1. PbMgSi2O6 [C2/c]: r2SCAN splitting of the top two valence bands 0.28 eV
2. iridium tin phosphide (Ir2SnP) [No. 14]: r2SCAN average QTAIM charge of Ir -0.52 e, average QTAIM charge of Sn 0.85 e, average QTAIM charge of P 0.20 e
3. La4PdPt2 [C2/m]: r2SCAN volume 30 Å^3/atom
4. C7H13N3O3 [No. 2]: r²SCAN+rVV10 shifted to the HSE06 gap direct optical absorption onset E_onset at 1 μm⁻¹ 6.32 eV, computed onset energy in excess of the band gap E_g 0.03 eV, direct optical absorption onset E_onset at 10 μm⁻¹ 6.36 eV, 589 nm absorption coefficient due to k-conserving transitions 0.00 per μm, ideal PCE at 0.5 μm absorber thickness (direct transitions only) 0.0 %
5. Ca2NiPt3Ge4 [P-4m2]: r2SCAN ratio of absorption cross-section to particle volume for a small sphere suspended in water at wavelengths of 400 to 700 nm 29 μm²/μm³, ratio of absorption cross-section to particle volume for a small sphere suspended in water at wavelengths of 700 to 1350 nm 4.7 μm²/μm³
6. VPt6Zn intermetallic [No. 123]: r2SCAN largest local spin moment inside an integration sphere 1.27 μ_B
7. lithium nickel silicide (Li2NiSi3) [No. 194]: r2SCAN magnitude of the Ni quadrupole coupling constant 8.90 MHz, frequency of the uppermost Ni NQR line 4.45 MHz, zz component of the Si electric-field-gradient tensor in its principal axis system -2.42 ×10²¹ V/m², asymmetry parameter of the electric field gradient at Si 0.05
8. scandium platinum antimonide (ScPt6Sb) [No. 123]: r2SCAN stiffness matrix element C11 283 GPa, stiffness matrix element C12 187 GPa, stiffness matrix element C13 178 GPa, stiffness matrix element C33 273 GPa, stiffness matrix element C44 71.9 GPa, stiffness matrix element C66 82.8 GPa
9. barium bismuth niobium oxide (Ba2BiNbO6) [No. 148]: r²SCAN + spin-orbit coupling VB spin splitting 0.00 meV, spin-splitting parameter α of the valence band 0.00 eV Å, magnitude of the conduction-band spin splitting 0.00 meV, conduction-band spin-splitting constant α 0.00 eV Å
10. calcium lanthanum titanium oxide (CaLaTiO4) [No. 39]: r²SCAN+U hole effective mass along [010] 2.7 m_e, effective mass of holes in the c direction 4.9 m_e, hole effective mass along [100] 13 m_e
11. cobalt silicide (Co3Si4) [No. 12]: r2SCAN relative change in magnetic moment per unit volumetric strain, (dM/M)/(dV/V) 5.18, incompressibility K 171 GPa
12. scandium titanium nitride (ScTi5N4) [No. 12]: r2SCAN interband ε_2 at 0.5 eV 41, interband ε_2 at 0.75 eV 35, interband ε_2 at 1 eV 30, interband ε_2 at 1.25 eV 27, interband ε_2 at 1.5 eV 24, interband ε_2 at 2 eV 18
13. hafnium palladium silicide (Hf2PdSi2) [No. 71]: r2SCAN interband ε_2 at 3 eV 12, interband ε_2 at 5 eV 9.8
14. lithium zinc iodide (LiZnI3) [No. 2]: r²SCAN+rVV10 mean Bader atomic volume of lithium 4.1 Å³, mean Bader atomic volume of zinc 15.5 Å³, mean Bader atomic volume of iodine 52.3 Å³
15. C24H18N6 [P-1]: r²SCAN+rVV10 average QTAIM charge of C 0.26 e, average QTAIM charge of H 0.11 e, average QTAIM charge of N -1.36 e
16. NaLi(NO3)2 [No. 15]: r²SCAN + spin-orbit coupling VB spin splitting 0.00 meV, spin-splitting parameter α of the valence band 0.00 eV Å, magnitude of the conduction-band spin splitting 0.00 meV, conduction-band spin-splitting constant α 0.00 eV Å
17. Hf2PdPt intermetallic [No. 38]: r2SCAN interband ε_2 at 3 eV 10, interband ε_2 at 5 eV 12
18. Fe2O(BO3) [No. 14]: r²SCAN+U rigidity modulus 57.5 GPa, Young modulus 153 GPa, transverse contraction ratio 0.34, D_calc 4.44 g/cm^3, incompressibility K 154 GPa, universal anisotropy index (5G_V/G_R + K_V/K_R − 6) 0.59
19. manganese cobalt platinum nitride (MnCo2PtN) [No. 123]: r2SCAN magnetic moment 1.5 μ_B/atom
20. C11H9CdN7O4 [No. 2]: r²SCAN+rVV10 electron effective mass along a direction 14° from [01−1] 4.4 m_e, electron effective mass along a direction 24° from [111] 6.7 m_e, electron effective mass along a direction 16° from [1−1−1] 10 m_e
21. Nb5Ni intermetallic [No. 65]: r2SCAN unscreened Drude plasma energy 4.10 eV, minimum Drude plasma frequency over polarization directions 3.66 eV, lowest plasmon energy ħω_pl 11.88 eV, localised surface plasmon Q factor (−ε_1/ε_2) for 633 nm light 0.57, solar energy absorption of an opaque layer 29 %, visible transmittance T_vis at a film thickness of 10 nm 14 %
22. Mg6PtGa2 intermetallic [No. 189]: r2SCAN Mg–Pt nearest-neighbor distance 2.65 Å, Mg–Ga nearest-neighbor distance 2.87 Å
23. Zr5Co6Zn intermetallic [No. 71]: r2SCAN electronic density of states at the Fermi level N(E_F) 0.38 per eV per atom
24. C4H16Fe3N4Se4 [No. 15]: r²SCAN+rVV10 N–H nearest-neighbor distance 1.02 Å, H–C nearest-neighbor distance 1.09 Å, N–Fe nearest-neighbor distance 2.16 Å, Fe–Se nearest-neighbor distance 2.35 Å
25. MgCrRh4In2 intermetallic [No. 123]: r2SCAN electronic density of states at the Fermi level N(E_F) 0.63 per eV per atom
26. potassium nickel palladium fluoride (K2NiPd3F12) [No. 1]: HSE06 maximum absolute site-projected moment within Ni spheres 1.74 μ_B, maximum absolute site-projected moment within Pd spheres 1.44 μ_B
27. Ag2Br4Cl [C2/m]: r²SCAN+rVV10 Ag 4d orbital occupancy per atom 9.8, barycentre of the filled part of the Ag 4d band referenced to the Fermi energy -2.83 eV, Br 4p orbital occupancy per atom 5.2, barycentre of the filled part of the Br 4p band referenced to the Fermi energy -2.45 eV, Cl 3p orbital occupancy per atom 5.4, barycentre of the filled part of the Cl 3p band referenced to the Fermi energy -3.08 eV
28. V3Se2S2 [No. 12]: HSE06 computed minimum direct band gap 0.77 eV
29. lithium americium titanium oxide (LiAmTiO4) [No. 129]: r2SCAN total spin moment (SOC included) 5.84 μB per formula unit
30. NbSbO5 [No. 15]: r2SCAN m_e* 0.76 m_e
31. C12H10Cl2N2Zn [No. 2]: r²SCAN+rVV10 rigidity modulus 7.2 GPa, Young modulus 18.3 GPa, transverse contraction ratio 0.28, D_calc 1.82 g/cm^3, incompressibility K 12.8 GPa, universal anisotropy index (5G_V/G_R + K_V/K_R − 6) 5.2
32. Sc4GaGeN2 [No. 187]: r2SCAN E_f -1.4 eV/atom